formula; case; method; remark; calculated energy separation between the highest filled and lowest empty states [eV]
chalcopyrite GaAgSe2; substitutional tantalum impurity at the silver site, 1 out of 10; HISS; doubtful: the k-points may have missed a band edge, or a crossing of bands; 0.094